amorphous As46Sb24Te25Se5
functional: r2SCAN with HSE06's shift
remark: a learned potential made the glass
n (λ = 1550 nm): 4.823

amorphous Si₉Sb₅₂S₃₉
functional: r2SCAN with HSE06's shift
remark: a learned potential made the glass
n (λ = 1550 nm): 4.022

amorphous As50Sn15Sb5Se30
functional: r2SCAN with HSE06's shift
remark: a learned potential made the glass
n (λ = 1550 nm): 4.210

amorphous Ge₂₀P₁₀Se₇₀
functional: r2SCAN with HSE06's shift
remark: a learned potential made the glass
n (λ = 1550 nm): 2.532

amorphous Ge₃₈Sb₉Te₅₃
functional: r2SCAN with HSE06's shift
remark: a learned potential made the glass
n (λ = 1550 nm): 4.865

amorphous Ge38Sb16As12Te34
functional: r2SCAN with HSE06's shift
remark: a learned potential made the glass
n (λ = 1550 nm): 4.962

amorphous Ga₁₄Ge₃₁Si₁₉Te₃₆
functional: r2SCAN with HSE06's shift
remark: a learned potential made the glass
n (λ = 1550 nm): 4.238

amorphous Si₄₈As₂₂Se₃₀
functional: r2SCAN with HSE06's shift
remark: a learned potential made the glass
n (λ = 1550 nm): 2.921

amorphous Ge25Ga11Si5Se59
functional: r2SCAN with HSE06's shift
remark: a learned potential made the glass
n (λ = 1550 nm): 2.729

amorphous Ge₁₉Te₃₁Se₅₀
functional: r2SCAN with HSE06's shift
remark: a learned potential made the glass
n (λ = 1550 nm): 3.077

amorphous As₅₀Sb₇Te₄₃
functional: r2SCAN with HSE06's shift
remark: a learned potential made the glass
n (λ = 1550 nm): 4.596

amorphous Ge36Sn9Se55
functional: r2SCAN with HSE06's shift
remark: a learned potential made the glass
n (λ = 1550 nm): 3.199